DFT results

Calculations on Rb3ScF6 (space group Fm-3m) with DFT (PBE) yield an energy of formation of -3.3 eV per atom.
With r²SCAN+rVV10, we obtain for O5 P1 V2 (space group P-1, triclinic) a density of 4.42 g/cm³, an energy above competing phases of 65 meV/atom and a cohesive energy of 5.98 eV/atom.
With r²SCAN+rVV10, we obtain for ZrTeI (space group F-43m) an energy of formation of -1.1 eV per atom.
Calculations on Ca1 H1 Mg1 P1 (space group P4/nmm, tetragonal) with DFT (PBE) yield a calculated band gap of 1.1 eV.
With hybrid DFT (HSE06), we obtain for Ac2 Li1 O6 Ta1 (space group P21/c, monoclinic) a calculated least direct gap of 5.80 eV, a density of 9.08 g/cm³ and an energy above competing phases of -16 meV/atom.
With optB86b-vdW, we obtain for SnO (space group Cmce) an energy of formation of -1.3 eV per atom. In experiments on SnO (P4/nmm), the formation enthalpy is -285 kJ/mol (298 K).
With DFT (r2SCAN), we obtain for Cu2 Mg2 Si1 Zn1 (space group Ama2, orthorhombic) a density of 5.14 g/cm³, an energy above competing phases of 14 meV/atom, a cohesive energy of 3.09 eV/atom and a states at Fermi level of 0.15 per eV per atom.
Calculations on F2 O1 Sr1 Zn1 (space group Cmcm, orthorhombic) with r²SCAN+rVV10 yield a calculated band gap of 3.5 eV.